With r2SCAN meta-GGA, we obtain for Na2MgSiO4 (space group Pc) a specific heat capacity at constant volume cV (T = 298 K) of 0.886 J g⁻¹ K⁻¹.